DFT results

monoclinic Be2Se3Zn (Cc, monoclinic), (001) in-plane biaxial strain of +3.6%, no out-of-plane cell relaxation by PBEsol => static permittivity 9
chalcopyrite-type CuN2P, under biaxial strain of -0.8% in the (110) plane by PBEsol => static permittivity 11
tetragonal AgI4In (I-4, tetragonal), P = 3 GPa by PBEsol (remark: doubtful) => static permittivity 8
rhombohedral Ag2AsCl6K (R-3, rhombohedral) by PBEsol => static permittivity 17
monoclinic CsI2O6Rb (Pm, monoclinic) by r2SCAN => static permittivity 7
K2CaIBr3 (Cm), +2% uniaxial strain along [010] by r2SCAN => static permittivity 7
BiSb3In4O12 (Pm) by r2SCAN => static permittivity 24
monoclinic CdMg2Se2Te (Cc, monoclinic) by r2SCAN => static permittivity 8
orthorhombic P2Rb2Si (Ibam, orthorhombic) by r2SCAN => static permittivity 9
monoclinic CdK2S3TeTh (Pm, monoclinic) by r2SCAN => static permittivity 12
monoclinic CdV2O6 (cadmium metavanadate) (C2/m, monoclinic), in the ZnV2O6 lattice by PBEsol (remark: doubtful) => static permittivity 14
Ba3La4S9 (R3) by PBEsol => static permittivity 15
monoclinic Al2S2Se (Cc, monoclinic), in the Ga2S2Se lattice by r2SCAN => static permittivity 8
Lu2Ti2O7 (C2/m) by PBEsol => static permittivity 14
YLu3C2F4 (Cm) by r2SCAN => static permittivity 24
AlO (Imm2) by r²SCAN+D3(BJ)-ATM => static permittivity 7